Computed values

Formula	Symmetry	System	Method	Result	observed
zinc blende cadmium(II) sulfide	F4̄3m, cubic	+1.2% uniaxial strain parallel to [111]	GW (G₀W₀@PBE)	theoretical minimum direct band gap 1.891 eV	unstrained CdS (zincblende, F-43m): band gap = 2.4 eV (300 K, direct)
NbTiVN₃	I4mm, tetragonal	-	PBEsol	D(E) averaged from about 0.2 eV below to about 0.2 eV above EF 0.618 states/eV per atom; free-carrier plasma energy averaged over all directions 7.330 eV; ωp (basal plane) 8.066 eV; free-carrier plasma energy in the c direction 5.573 eV; direction-averaged ρλ 5.442 10⁻¹⁶ Ω m²; (ρλ)_ab 4.468 10⁻¹⁶ Ω m²	-